Computed values

AlOs [#221], Hf solute, element-rich limits at μi = μi(pure element) or where a vacancy formation energy reaches zero, other compounds neglected; optB86b-vdW on r2SCAN geometries (remark: the same calculation in r2SCAN missed its lab check; this route is in doubt); equilibrium Ea for Os-vacancy-assisted diffusion from the ground-state site, Os-rich 5.37 eV; equilibrium activation energy Q for diffusion via Os vacancies in the Al-rich limit, measured from its lowest-energy site 3.39 eV
amorphous Ga-Zn oxide (Ga:Zn = 1:2), O atom (bonded to 2 Ga and 1 Zn; 3.07 Å from the defect) at an O vacancy holding one H (charge +1; as H on metal; the missing O was bonded to 1 Ga and 2 Zn; nearest metals Ga at 1.8 Å, Zn at 1.9 Å, Zn at 2.6 Å, Zn at 3.4 Å and Ga at 3.4 Å); HSE06 on r2SCAN geometries (remark: such values missed their lab check; a learned potential made the glass); ¹⁷O quadrupolar coupling constant C_Q 4.77 MHz
the reaction CHCCCHCO* → CHCCCHC* + O* on Ir(100); harmonic transition-state theory on optB88-vdW//rev-vdW-DF2 (remark: the same calculation in rev-vdW-DF2 missed its lab check on barriers); log₁₀ of the forward rate constant kf (s⁻¹) at 200 °C 2.0; log₁₀ of the forward rate constant kf (s⁻¹) at 300 °C 3.8; log₁₀ of the forward rate constant kf (s⁻¹) at 400 °C 5.0; 300 °C reverse rate constant per site at unit coverages, log10(k/s⁻¹) 7.2
amorphous indium-zinc oxide (1:2 In:Zn), Zn atom (bonded to 5 O; to 4 O without the defect; 2.47 Å from the defect) at interstitial H (charge -1; as a hydroxyl; nearest metals Zn at 2.5 Å, Zn at 2.5 Å, In at 2.7 Å, In at 2.9 Å and Zn at 3.0 Å); r²SCAN (remark: such values missed their lab check; a learned potential made the glass; it may ionize in a larger cell; metals trap two of the electrons, and in HSE06 such forms are almost never as stable as charge +1; includes a lasting rearrangement of the glass; the sign means little, as η is near 1); ⁶⁷Zn quadrupole coupling constant (C_Q) 9.2 MHz; η (EFG) 0.99
In-Ga-Zn oxide (amorphous, 3:2:1 metal atomic ratio), In atom (bonded to 6 O; 3.85 Å from the defect) at an O vacancy holding two H (charge 0; as two H on metals; the missing O was bonded to 2 In and 1 Ga; nearest metals Ga at 2.0 Å, In at 2.0 Å, In at 2.2 Å, Ga at 3.2 Å and Ga at 3.4 Å); r²SCAN (remark: such values missed their lab check, which had only other elements; a learned potential made the glass); ¹¹⁵In quadrupole coupling C_Q (eQV_zz/h) -118 MHz; η (EFG) 0.09
amorphous indium-zinc oxide (5:1 In:Zn), O atom (neighbours In at 2.12 Å (which has 6 O), In at 2.15 Å (5 O), In at 2.18 Å (6 O)), non-defective cell, melt-quench realization 1, spectrum broadened by 1 eV, photon energies calibrated using the experimental ZnO peak; LAK with a full core hole on r2SCAN geometries (remark: not checked against measurements; a learned potential made the glass); σ_peak (O K-edge absorption, 1st of 2 peaks) 1.08 Mb; O K-edge XANES peak height (absolute cross section, 2nd of 2 peaks) 0.66 Mb
zinc-blende InP [#216], interstitial Cr (Cr_i), most stable configuration on the diffusion path; r²SCAN (remark: this method missed its lab check); isotropic elastic dipole in charge state +1 with the Fermi level at the VBM (positive for lattice expansion) 4.8 eV
cubic AsGa, Sn replacing As (Sn_As), net magnetization 1 μB (q = 0), 0 μB (q = -1); DD-r2SCAN (remark: from an extrapolated curve; such barriers missed their lab check, and real ones can be far lower); Marcus-theory energy barrier to electron capture, initial charge 0 2.19 eV; classical hole-capture energy barrier from the crossing of the configuration-coordinate curves, initial charge -1 0.12 eV; non-radiative hole-capture barrier by Marcus theory, starting from charge state -1 0.05 eV
polar orthorhombic ZrO2 (space group 29) with cation-site Ga at 12.5% and compensating O vacancies on 3.12% of the O sublattice, (111) film, εxx = εyy = +2%, single SQS cell (Zr28Ga4O62), lowest unconstrained switching pathway found, 32 f.u. switched; r2SCAN+rVV10 (remark: not checked against measurements; the polar phase is strongly distorted); barrier height for polarization switching 62.3 meV per formula unit
α-cristobalite SiO2(101) with 4.9 single silanols per nm², band of the Si-O stretch of OH bonded to Si (3 modes per cell) at the reacting site after the step O-HfCl3* + MeNH2 → O-HfCl2(NHMe)* + HCl (earlier: HfCl4 binds at O-H and loses Cl as HCl), 1.6 nm² cell; GGA-PBEsol (remark: such values missed their lab check in r2SCAN+rVV10; another conformer than in r2SCAN+rVV10; the product may have lower forms); intensity-weighted band center in the harmonic approximation 956 cm-1
Mo3 supported on Si(100)-2×1 saturated with OH and H (one of each per dimer, all OH on the same side of the row), energetically lowest form found, including reactive binding to the surface; GGA-PBEsol (remark: the same calculation in r2SCAN+rVV10 missed its lab check; may include a change of the surface itself; an atom lies within the surface; includes the cost of raising sunken adatoms to the surface; it reacts with the surface, and a lower structure may well be missing); Eb = [n E_adatom/slab − E_cluster/slab − (n − 1) E_slab]/n 0.18 eV
bare Ta(110), surface Ta atom (bonded to 10 Ta, and to W and 2 Cl of the adsorbate; level with the adsorbate-free surface's top heavy atom) beside the adsorbed product of the step WCl4* → WCl3* + Cl* (earlier: WCl5 dissociates at its bond to Cl), coverage 0.81 per nm²; RPBE ΔSCF on r2SCAN+rVV10 geometries (remark: its lab check passed, but had no case like this; the product may have lower forms); Ta 4f7/2 core-level binding energy relative to EF (calibrated against one experimental peak) 22.08 eV; tantalum 4f7/2 core-electron binding energy shift (ΔCEBE) from the same level in the substrate 0.52 eV
monoclinic P21/c HfO2 with 6.25% cation-site Na doping and 4.69% of O sites vacant for charge compensation, fully relaxed, single Hf30Na2O61 SQS; r²SCAN (remark: not checked against measurements); energy relative to the polar orthorhombic Pca2_1 phase -49.5 meV per formula unit
bond-breaking step SiH(CH3)3* → Si(CH3)3* + H* on oxygen-precovered ruthenium (0001), 9.8 O nm⁻², surface cell area 1.02 nm²; harmonic transition-state theory on rev-vdW-DF2 (remark: this method missed its lab check on clean surfaces' barriers; may be too fast, as any rise to the separated fragments isn't counted); log₁₀ of the forward rate constant kf (s⁻¹) at 200 °C 9.4; log₁₀ of the forward rate constant kf (s⁻¹) at 300 °C 9.9; log₁₀ of the forward rate constant kf (s⁻¹) at 400 °C 10.2
single adatom of W on Al(111) with one quarter of its top-layer sites taken by Sn; RPBE (remark: not checked against measurements; the adatom is metastable, as it's lower once it enters or rearranges the surface; it may sink or react before it hops; the adatom is partly embedded, or the surface buckles under it; the added element's arrangement is assumed); hopping diffusion barrier E_hop along the lowest-barrier direction 1.386 eV; exchange diffusion barrier with a surface atom 0.437 eV
CoH(PF3)4* → Co(PF3)4* + H* on Co/Si-terminated CoSi2(110); rev-vdW-DF2 (remark: this method puts whole depositions too far uphill); ΔE of reaction with adsorbates at infinite separation 0.33 eV
N5Ta4 [#87], interstitial vanadium; optB86b-vdW on r2SCAN geometries (remark: not checked against measurements); dissolution energy of V, referenced to bulk V 0.09 eV
a-HfO2 (6.7 OH/nm²), band of the Hf-Cl stretch of Cl bonded to Hf (mixed with the antisymmetric Hf-O stretch of OH bonded to two Hf; the higher in wavenumber of 2 such; one mode per cell) at the reacting site after the step O-HfCl3* + H2O → O-HfCl2(OH)* + HCl (earlier: HfCl4 binds at O-H and loses Cl as HCl), cell area 1.2 nm²; GGA-PBEsol (remark: not checked against measurements; one small patch, and a learned potential made the glass; the product may have lower forms; less sure, as it couples to atoms that were held; rough, from few k-points); in-plane infrared intensity Ix + Iy per cell 9.3 km/mol
amorphous In-Ga-Zn oxide (In:Ga:Zn = 1:4:1), O atom (bonded to 2 In and 1 Ga; to 1 In and 2 Ga without the defect; 3.27 Å from the defect) at interstitial H (charge -1; as H on metal; nearest metals In at 1.8 Å, In at 3.0 Å, Ga at 3.1 Å, Ga at 3.2 Å and Ga at 3.2 Å); HSE06 on r2SCAN geometries (remark: such values missed their lab check; a learned potential made the glass; usually not the lowest form at this charge; includes a lasting rearrangement of the glass); ¹⁷O quadrupolar coupling constant C_Q 4.17 MHz
amorphous gallium-zinc oxide (1:1 Ga:Zn), O atom (of a hydroxyl; neighbours Ga at 1.90 Å (which has 4 O), Zn at 2.14 Å (4 O), Zn at 2.33 Å (4 O); H at 0.989 Å; 0.99 Å from the defect) at interstitial H (charge +1; as a hydroxyl; nearest metals Ga at 2.4 Å, Ga at 2.6 Å, Zn at 2.6 Å, Zn at 2.6 Å and Zn at 2.6 Å), 1 eV broadening applied, energy calibrant: measured ZnO peak; LAK with a full core hole on r2SCAN geometries (remark: such values missed their lab check; a learned potential made the glass; includes a lasting rearrangement of the glass); O K-edge absorption threshold (taken at a cross-section of 0.25 Mb) 533.70 eV; O K-edge XAS centroid (528–548 eV) 539.52 eV; energy of the absorption maximum in the single-peaked O K-edge spectrum 538.4 eV
Te vacancy filled by CH2 in a freestanding 2H-MoTe2 monolayer; r2SCAN+rVV10 (remark: a lower bound, as the guest's own compounds aren't counted; not checked against measurements); formation energy of the defect in its neutral state, Mo-rich, with C from graphite and H from H2 gas 1.19 eV; formation energy of the defect in its neutral state, Te-rich, with C from graphite and H from H2 gas 1.53 eV
HfO4Zr [#7], Ga-H pair (Ga_Hf–H_i), polar orthorhombic phase, Hf and Zr in alternate (001) planes, charge -1, spin 1/2, about C1 symmetry, nucleus: Ga with 3 O at 1.87 to 1.99 Å and 1 H at 1.90 Å, part of the defect and with the most spin; PBEsol on HSE06 geometries (remark: this charge is never the stable one); ⁶⁹Ga quadrupolar coupling constant CQ 30.0 MHz; Voronoi atomic spin population ρ 0.285 electrons
Al3Os2 [#139], freestanding (110) thin film (t = 1.76 nm), thickness of 8 atomic planes; r²SCAN; Fermi-level DOS per atom 0.583 states/(eV atom)
breaking of the Si-O bond in a cluster model of SiO2, Si(OSiH3)F2-OSiH3, on reaction with HF2⁻ in the aqueous phase, 4 extra explicit H2O, [etchant] = 1 M, associative pathway; LC-ωPBE-D3(BJ)/SMD//B3LYP-D4 (remark: this method missed its lab check; rough, as its top isn't a saddle); overall free-energy barrier ΔG‡ (25 °C, largest climb from the reactants or any earlier minimum) 31.9 kJ/mol; log₁₀(k_TST/s⁻¹) per bond (25 °C, [etchant] = 1 M) 7.2